DFT results

## orthorhombic Ag3Cu2NiSn2 intermetallic (No. 25), biaxially strained by -1.5% in the (010) plane, cell otherwise fixed
PBEsol results
remark: doubtful
energy relative to the unstrained cell: 6.564 meV/atom

## PtAgCuAl (Pmmm)
PBE results
density of states within about 0.2 eV of the Fermi level: 0.379 states/eV per atom
mean Fermi velocity: 6.993 10⁵ m/s

## Ni4AgCuSn2 (R-3m), -1.5% biaxial strain in the (10-10) plane
PBE results
density of states within about 0.2 eV of the Fermi level: 0.579 states/eV per atom
energy relative to the unstrained cell: 2.607 meV/atom
mean in-plane stress, positive in tension: -1.879 GPa

## orthorhombic copper oxide CuO2 (No. 63), at a pressure of 20 GPa
LDA results
density of states within about 0.2 eV of the Fermi level: 0.761 states/eV per atom